At the harmonic transition-state theory on optB88-vdW//rev-vdW-DF2 level, the loss of one H atom from adsorbed Ti(NH₃)F₂ to the N/Ti-terminated TiN(100) surface, leaving Ti(NH₂)F₂* and H* (remark: the same calculation in rev-vdW-DF2 missed its lab check on barriers; the barrier may be too low, as DFT didn't follow the whole path) shows a 200 °C forward rate constant, log10(k/s⁻¹) of 6.7, a 300 °C forward rate constant, log10(k/s⁻¹) of 7.7, a 400 °C forward rate constant, log10(k/s⁻¹) of 8.3 and a log10 of the reverse reaction rate per site in s⁻¹ at unit coverages and 300 °C of 5.5.
According to LAK on r²SCAN geometries, an O atom (bonded to 4 Zn; 3.27 Å from the defect) (the lower in coupling of 2 such) at an O vacancy (charge +2; the missing O was bonded to 4 Zn; nearest metals Zn at 1.9 Å, Zn at 2.3 Å, Zn at 2.3 Å, Zn at 2.6 Å and Zn at 3.1 Å) in amorphous indium zinc oxide with an atomic In:Zn ratio of 1:5 (remark: such values missed their lab check; a learned potential made the glass) has a ¹⁷O quadrupolar coupling constant C_Q of -1.96 MHz.
According to RPBE//rev-vdW-DF2, the surface reaction Al(N(CH₃)₂)2(ads) + CuI(ads) → Al(N(CH₃)₂)2I(ads) + Cu(ads) on θ-CuAl₂(001) with Al termination (remark: this method puts whole depositions too far uphill; the surface itself rearranges) has a reaction energy relative to isolated adsorbed species, without coadsorbate interactions of 0.12 eV.
At the r²SCAN+rVV10 level, the reaction MoOCl3* + H2 → MoHCl3(OH)* on amorphous SiO₂ with 4.1 OH per nm², carrying the product of O-H* + MoOCl₄ → O-MoOCl₃* + HCl (cell footprint 1.45 nm²) (remark: one patch of a glass that a learned potential made; the slab has a lower form) shows a H–O separation at the saddle point for the bond that forms of 1.25 Å, a Mo–H separation at the saddle point for the bond that forms of 1.79 Å, a H-H separation in the transition state, bond broken in the reaction of 1.04 Å and a lower limit on the imaginary-mode wavenumber at the TS of 1633 1/cm.
According to HSE06 on r²SCAN geometries, an O atom (bonded to 2 In and 2 Zn; 3.06 Å from the defect) at an O vacancy (charge +2; the missing O was bonded to 1 In and 3 Zn; nearest metals In at 1.6 Å, Zn at 2.5 Å, Zn at 2.5 Å, Zn at 2.7 Å and Ga at 3.0 Å) in amorphous In-Ga-Zn-O (In:Ga:Zn = 1:1:4) (remark: such values missed their lab check; a learned potential made the glass) has a ¹⁷O quadrupolar coupling constant C_Q of -2.98 MHz.
According to transition-state theory on optB88-vdW//r²SCAN+rVV10, MoO2Cl2 adsorbed on a full inhibitor layer of pivalic acid (bound by tBuCOOH + NH2* → C5H9O2* + NH3; 3.4 per nm²) on amorphous Si3N4 with 4.3 NH2 and 4.3 NH per nm² (1.16 nm² cell, gas at 10 Pa) (remark: not checked against measurements; one patch of a glass that a learned potential made; the slab has a lower form; with estimated vibrations) has a log10 of the equilibrium fractional coverage of the molecular (non-dissociated) precursor state at 400 °C, ignoring its reactions of -10.2.
According to HSE06 on r²SCAN geometries, InGaZnO4 (R3m) with W on 11.1% of the In sites (1.4×10²¹ cm⁻³) (crystal with Ga and Zn in separate layers, periodic array of neutral dopants, at the undoped r2SCAN lattice, site symmetry m, no spin-orbit coupling) (remark: not checked against measurements; dopant states pin the Fermi level, so the carrier count is an estimate) has a mean energy of the majority-spin W d level in the conduction band (above the valence band edge) of 3.37 eV, a bottom of the majority-spin W d level in the conduction band (above the valence band edge) of 3.27 eV, a top of the majority-spin W d level in the conduction band (above the valence band edge) of 3.53 eV, a filling of the majority-spin W d level in the conduction band of 100 % and a share on W of the majority-spin W d level in the conduction band of 76 %.
At the B2GP-PLYP-D3(BJ)//ωB97X-D3(BJ) level, the gas-phase dissociation Cu(acac)(C2H4) → Cu(C2H4) + acac (acac: acetylacetonato) (remark: not checked against measurements) shows an energy required to break the bond at T = 0 K of 5.02 eV.
According to PBE0-D3(BJ)//ωB97X-D3(BJ), the gas-phase dissociative ionization e⁻ + Mo(NtBu)2Cl → Mo(NtBu)Cl⁺ + NtBu + 2 e⁻ (remark: not checked against measurements) has a minimum energy thermochemically required for the reaction at 0 K of 11.59 eV.
According to r²SCAN+rVV10, wurtzite AlN with 12.5% Be and 12.5% Sn on the cation sublattice (unstressed, disorder represented by a single Al₃₆Be₆Sn₆N₄₈ quasirandom cell) has a CN_eff(Al) of 4.0, an average bond distance of Al to its bonded neighbors of 1.891 Å, a CN_eff(Sn) of 4.0, an average bond distance of Sn to its bonded neighbors of 2.034 Å, a CN_eff(Be) of 3.9 and an average bond distance of Be to its bonded neighbors of 1.829 Å.
At the r²SCAN+rVV10 level, wurtzite GaN with 16.7% La on the cation sublattice ((0001) thin film, in-plane biaxial strain -3%, one Ga₄₀La₈N₄₈ quasirandom supercell, homogeneous ferroelectric switching along the path through the planar h-BN-like configuration) shows an average relative displacement of anions and cations on polarization reversal of 1.414 Å and a Z* of an anion averaged over its travel of -2.88 e.
According to PBEsol + Boltzmann transport, flat (110) face of Ru₂Al₃ in the Os₂Al₃ structure, with no adatoms or overlayer (1×1 surface unit cell) (remark: the same calculation in r2SCAN missed its lab check on pure metals) has a 1 − p, with p the Fuchs specularity parameter (0 for specular reflection) of 0.388, a one surface's contribution to (ρ − ρ_0)d in a thick film, averaged over all current directions of 19.19 μΩ cm nm, a surface-scattering contribution to the resistivity–thickness product per surface, thick-film limit, current along [1-10] of 15.59 μΩ cm nm, a surface-scattering contribution to the resistivity–thickness product per surface, thick-film limit, current along [001] of 22.78 μΩ cm nm, a pre-relaxation diffuseness 1 - p of electron scattering (0 if perfectly specular) of 0.399 and a (ρ_film − ρ_0)·t/2 for a thick film with two identical, totally diffuse surfaces of 49.52 μΩ cm nm.